[r2SCAN meta-GGA] O2 as a molecular interstitial in a low-density model of amorphous InGaZnO4 at 4.75 g/cm³, 0 charge state, spin-triplet O2 molecule, neither O coordinated to a metal (remark: a learned potential made the glass): distance between the two bonded oxygen atoms = 1.205 Å, maximum harmonic wavenumber ν̃_max of the defect atoms, host held fixed = 1608 cm^-1, average Bader charge of those O atoms = -0.02 e
[PBEsol ΔSCF on r2SCAN+rVV10 geometries] α-cristobalite SiO2(101) with 4.9 Q³ silanols/nm², N atom (in a molecule with no bond to the surface; bonded to 3 C; accepting an H bond from O) of intact adsorbed NEt3, adsorption density 0.61 nm⁻² (remark: its lab check passed, but had no case like this): binding energy Eb of the nitrogen 1s level with respect to the vacuum level of the surface without adsorbates (calibrated to one measured line) = 405.31 eV